CsMnCoCl6 (P312) was studied in r²SCAN (remark: doubtful: the run may have ended in a false, metastable or unconverged electronic or spin state), where its maximum site-projected spin moment equals 4.344 Bohr magnetons.
Within r²SCAN, RhCoCdO$_{4}$ (No. 62) is found to have a maximum site-projected spin moment of 0.000 Bohr magnetons.
H4MnO2F2 (C2/m) (on the lattice of H4CuO2F2) was studied in MS-PBEl, where its maximum site-projected spin moment equals 4.594 Bohr magnetons and its median optical transition energy equals 14.36 eV.
Within PBEsol+SOC, TaCrSr$_{2}$O$_{6}$ (No. 87) (remark: not the ground state) is found to have a maximum site-projected spin moment of 2.663 Bohr magnetons and a highest atom-resolved orbital moment m$_{L}$ in absolute value of 0.047 Bohr magnetons.
VK$_{2}$Br$_{6}$ (No. 225) (alternating spin-up and spin-down (001) planes) was studied in mBEEF, where its maximum site-projected spin moment equals 1.187 Bohr magnetons.
Within HSE12, La3MnAlS7 (P63) (spins ferromagnetic) is found to have a maximum site-projected spin moment of 4.480 Bohr magnetons.
MnBeSe2 (P-4m2) (spins parallel) was studied in r²SCAN, where its maximum site-projected spin moment equals 4.308 Bohr magnetons.
Within r²SCAN, Sr4CrFeO6 (C2/m) (-1.6% uniaxial strain along [001]) is found to have a maximum site-projected spin moment of 3.490 Bohr magnetons, an energy relative to the unstrained structure of 2.139 meV per atom and a stress along the uniaxial loading direction (positive for tension) of -2.589 GPa.
A15 NiV$_{3}$ (cell parameters taken from V$_{3}$Ir) was studied in rVV10 (remark: doubtful), where its maximum site-projected spin moment equals 0.000 Bohr magnetons.
MnCaSb$_{2}$ (No. 129) (ε$_{biax}$ = +3% in the (001) plane, all other strains zero) was studied in TASK, where its maximum site-projected spin moment equals 4.362 Bohr magnetons.
Al$_{10}$WTi (No. 149) (under biaxial strain of +1% in the (0001) plane) was studied in rVV10 (remark: doubtful), where its maximum site-projected spin moment equals 0.002 Bohr magnetons.
FeBa$_{2}$F$_{6}$ (No. 139) was studied in r²SCAN, where its maximum site-projected spin moment equals 3.689 Bohr magnetons. In experiments on it, the ordered moment is 3.46 μB (for Fe, 4.2 K).
Within vdW-DF2, C$_{14}$H$_{20}$MnN$_{2}$O$_{10}$ (No. 2) is found to have a maximum site-projected spin moment of 4.524 Bohr magnetons.
CrLiCs$_{2}$Br$_{6}$ (No. 164) (120° spiral spin structure) was studied in GGA-PBEsol, where its maximum site-projected spin moment equals 2.881 Bohr magnetons and its ΔE relative to the FM-initialised state equals -1.333 meV per Cr atom.
cubic perovskite VBaO$_{3}$ (-3% [111] uniaxial strain) was studied in LDA (remark: doubtful), where its maximum site-projected spin moment equals 0.000 Bohr magnetons.
Co$_{2}$PbF$_{6}$ (No. 162) was studied in HSE06, where its maximum site-projected spin moment equals 2.778 Bohr magnetons.
ordered Mg$_{0.5}$Zn$_{0.5}$VO$_{3}$ (No. 38) (parallel spin alignment) was studied in r2SCAN0, where its maximum site-projected spin moment equals 1.043 Bohr magnetons.
VTe$_{2}$ (vanadium ditelluride) (No. 58) was studied in HSE06 (remark: not the ground state), where its maximum site-projected spin moment equals 1.784 Bohr magnetons.
FeMgCl$_{6}$ (No. 148) (alternating spin-up and spin-down (10-10) planes) was studied in HSE06, where its maximum site-projected spin moment equals 2.282 Bohr magnetons.
Within rev-vdW-DF2, MoF5 (C2/m) is found to have a maximum site-projected spin moment of 0.815 Bohr magnetons.
C$_{10}$H$_{14}$N$_{4}$NiO$_{10}$ (No. 2) (2 GPa) was studied in HSEsol, where its maximum site-projected spin moment equals 1.742 Bohr magnetons.
Within rVV10, C14H10Br4FeS9 (P-1) is found to have a maximum site-projected spin moment of 3.650 Bohr magnetons.
Within HSE06, RuNiF$_{6}$ (No. 149) (uniaxially strained by -3% along [1-100], zero transverse strain) is found to have a maximum site-projected spin moment of 1.798 Bohr magnetons.
Tl2MnSnTe4 (I-42m) was studied in PBEsol+SOC, where its maximum site-projected spin moment equals 4.195 Bohr magnetons and its highest atom-resolved orbital moment m$_{L}$ in absolute value equals 0.035 Bohr magnetons.
Within LDA, FeCs$_{2}$Se$_{2}$O$_{6}$ (No. 166) is found to have a maximum site-projected spin moment of 3.544 Bohr magnetons.
Within RS-DDH, C$_{12}$H$_{11}$Cl$_{3}$CoN$_{6}$ (No. 2) (1 GPa) is found to have a maximum site-projected spin moment of 2.564 Bohr magnetons.
NiSr$_{3}$N$_{2}$O (No. 123) (cell parameters taken from Ba$_{3}$NiN$_{2}$O) was studied in SOGGA, where its maximum site-projected spin moment equals 0.978 Bohr magnetons.
Within AM05, MnK$_{2}$GeF$_{6}$ (No. 148) (parallel spin alignment) is found to have a maximum site-projected spin moment of 4.534 Bohr magnetons.
MoCdF$_{6}$ (No. 148) (ε$_{biax}$ = +1.6% in the (0001) plane, all other strains zero) was studied in r2SCAN+rVV10, where its maximum site-projected spin moment equals 1.280 Bohr magnetons, its energy relative to the unstrained structure equals 1.172 meV per atom and its direction-averaged in-plane stress σ$_{ip}$ (positive for tension) equals 0.775 GPa.
SnV$_{2}$PtS$_{8}$ (No. 10) was studied in HISS, where its maximum site-projected spin moment equals 1.790 Bohr magnetons.
Within GGA-PBEsol, AlFeNbMg (No. 216) (cell parameters taken from MgNbRuAl) is found to have a maximum site-projected spin moment of 0.000 Bohr magnetons, a ν$_{H}$ of 0.324, a polycrystalline longitudinal sound velocity of 5.601 km/s, a shear sound speed (polycrystalline) of 2.861 km/s and a Debye characteristic temperature from elastic data of 384.6 K.
V3PO7 (R3m) (spins up-up-down) was studied in mTASK, where its maximum site-projected spin moment equals 1.991 Bohr magnetons.